Computed values

Zn_Hf defect near the interface between amorphous HfO2 and the amorphous InGa3Zn2O8 beneath it, within a-HfO2, 1.0 Å beyond interface 1, first shell of 5 O by hybrid DFT (HSE06) (remark: one site in one model; involves a charge at which the stack's own anions bond to each other; this method missed its lab check; includes rebonding) → vertical level above valence band of amorphous InGa3Zn2O8 (charge +1 to 0) 3.32 eV, relaxation energy after the vertical transition (charge +1 to 0) 1.76 eV, mass-weighted displacement ΔQ between the charge states (+1/0) 9.8 amu^½ Å